{"formula": "reaction HCOOH* → HCO* + OH* on Rh(211) precovered with 1.7 hfac per nm²", "case": "1.78 nm² cell, hfac: hexafluoroacetylacetonate", "xc": "r2SCAN+rVV10//rev-vdW-DF2", "remark": "the same calculation in rev-vdW-DF2 missed its lab check on clean surfaces' barriers; the layer has a lower arrangement that the search missed; the search may have missed a lower arrangement of the layer; the slab's lower magnetic state isn't used; the clean surface's cell may differ in width", "change in apparent activation energy relative to the clean surface, both measured from the gas phase [eV]": 0.01}
{"formula": "the reaction Al(CH3)2Cl* → Al(CH3)Cl* + CH3* on Al/Ir-terminated IrAl(110) precovered with 9.8 F per nm²", "case": "1.02 nm² cell", "xc": "optB88-vdW//rev-vdW-DF2", "remark": "the same calculation in rev-vdW-DF2 missed its lab check on clean surfaces' barriers; the layer has a lower arrangement that the search missed; the barrier may be too high, as the path starts above the reactants' lowest state; the saddle has no imaginary mode on a rigid slab; the surface itself rearranges; the layer rearranges into a higher form than its reference, and a lower one may exist; the search may have missed a lower arrangement of the layer; may include a further rebuilding of the surface; an earlier saddle may be higher; the clean surface's value is doubtful; further bonds break past the saddle", "change in apparent activation energy relative to the clean surface, both measured from the gas phase [eV]": -0.21}
{"formula": "elementary step Si2H6(ads) + I(ads) → SiH3SiH2(ads) + HI(ads) on Si-terminated NbSi2(10-12) at a precoverage of 5.2 I nm⁻²", "case": "supercell area of 1.53 nm²", "xc": "r2SCAN+rVV10//rev-vdW-DF2", "remark": "the same calculation in rev-vdW-DF2 missed its lab check on clean surfaces' barriers; the barrier may be too high, as the path starts above the reactants' lowest state; the layer rearranges into a higher form than its reference, and a lower one may exist; it binds differently on the clean surface; the clean surface's value is doubtful", "change in apparent activation energy relative to the clean surface, both measured from the gas phase [eV]": 2.90}
{"formula": "step RuCl2(CO)3* + B* → RuCl(CO)3* + BCl* on Ru(0001) with a preadsorbed B coverage of 23.9 nm⁻²", "case": "supercell area of 1.59 nm²", "xc": "optB88-vdW//rev-vdW-DF2", "remark": "the same calculation in rev-vdW-DF2 missed its lab check on clean surfaces' barriers; the barrier may be too high, as the path starts above the reactants' lowest state; the surface itself rearranges; the layer rearranges into a higher form than its reference, and a lower one may exist; the search may have missed a lower arrangement of the layer; the clean surface's cell may differ in width", "change in apparent activation energy relative to the clean surface, both measured from the gas phase [eV]": 3.20}
{"formula": "decomposition of ScBr3* to ScBr2* + Br* over Al/Sc-terminated Al3Sc(111) in the presence of coadsorbed C2H5 (5.2 nm⁻²)", "case": "supercell area of 1.16 nm²", "xc": "rev-vdW-DF2", "remark": "this method missed its lab check on clean surfaces' barriers; the layer rearranges into a higher form than its reference, and a lower one may exist; getting through the layer probably has a higher barrier; it binds differently on the clean surface", "change in apparent activation energy relative to the clean surface, both measured from the gas phase [eV]": 1.95}
{"formula": "the reaction HI* → H* + I* on Mo(321) precovered with 6.3 I per nm²", "case": "1.11 nm² cell", "xc": "RPBE//rev-vdW-DF2", "remark": "the clean surface's value is doubtful", "change in apparent activation energy relative to the clean surface, both measured from the gas phase [eV]": 0.68}
{"formula": "reaction Ir(C2H4)2(Cp)* → Ir(C2H4)(Cp)* + C2H4* on Ir(111) precovered with 5.6 CO per nm²", "case": "supercell area of 1.61 nm²", "xc": "RPBE//rev-vdW-DF2", "remark": "DFT didn't follow the whole path; the clean surface's value is doubtful; it binds differently on the clean surface", "change in apparent activation energy relative to the clean surface, both measured from the gas phase [eV]": 1.74}
{"formula": "dissociation of adsorbed Si2Cl6 into adsorbed SiCl2SiCl3 and adsorbed Cl on the Si-terminated (011) surface of PtSi (b < a < c setting) precovered with 15.8 Si per nm²", "case": "supercell area of 1.58 nm²", "xc": "rev-vdW-DF2", "remark": "this method missed its lab check on clean surfaces' barriers; the search may have missed a lower arrangement of the layer; DFT didn't follow the whole path; it binds differently on the clean surface", "change in apparent activation energy relative to the clean surface, both measured from the gas phase [eV]": -0.03}
{"formula": "the reaction Si2Cl6* → 2 SiCl3* on Si-terminated tetragonal MoSi2(112) precovered with 4.8 I per nm²", "case": "1.24 nm² cell", "xc": "RPBE//rev-vdW-DF2", "remark": "the barrier may be too high, as the path starts above the reactants' lowest state; the surface itself rearranges; the layer rearranges into a higher form than its reference, and a lower one may exist; the clean surface's value is doubtful", "change in apparent activation energy relative to the clean surface, both measured from the gas phase [eV]": 4.14}
{"formula": "reaction Ti(N(CH3)2)3(Cp)* → Ti(N(CH3)2)3* + (Cp)* on Si-terminated C54-TiSi2(111) precovered with 7.7 CH3 per nm²", "case": "supercell area of 1.82 nm²", "xc": "r2SCAN+rVV10//rev-vdW-DF2", "remark": "the same calculation in rev-vdW-DF2 missed its lab check on clean surfaces' barriers; the surface itself rearranges; only an estimate, as no saddle converged; it binds differently on the clean surface", "change in apparent activation energy relative to the clean surface, both measured from the gas phase [eV]": 1.65}
{"formula": "bond scission in AlH(CH3)2* to give AlH(CH3)* and CH3* on Al-terminated Al3Ti(110) with a pre-existing Cl adlayer of 10.0 atoms per nm²", "case": "supercell area of 1.4 nm²", "xc": "RPBE//rev-vdW-DF2", "remark": "the layer has a lower arrangement that the search missed; the surface itself rearranges; may include a further rebuilding of the surface; only an estimate, as no saddle converged; it binds differently on the clean surface; the clean surface's value is doubtful", "change in apparent activation energy relative to the clean surface, both measured from the gas phase [eV]": 1.77}
{"formula": "reaction Cu(dmap)2* → Cu(dmap)* + dmap* on Al-terminated θ-CuAl2(001) precovered with 10.9 O per nm²", "case": "1.83 nm² cell, dmap: 1-dimethylamino-2-propoxide", "xc": "RPBE//rev-vdW-DF2", "remark": "the layer has a lower arrangement that the search missed; the surface itself rearranges; the layer rearranges into a higher form than its reference, and a lower one may exist; the clean surface was searched harder than the layer; it binds differently on the clean surface; the clean surface's cell may differ in width; the clean surface's value is doubtful", "change in apparent activation energy relative to the clean surface, both measured from the gas phase [eV]": 1.64}